Computed values

Calculations on Nb3WS8 [R-3m, No. 166] with GFN1-xTB (tight binding) (remark: doubtful: the cell and its end members may not have kept one structure) yield an energy of mixing from NbS2 and WS2 in the R-3m structure of -23.44 meV/atom.
Calculations on NbW3S8 [R-3m] with GFN1-xTB (tight binding) (remark: doubtful: the cell and its end members may not have kept one structure) yield an energy of mixing from NbS2 and WS2 in the R-3m structure of -33.13 meV/atom.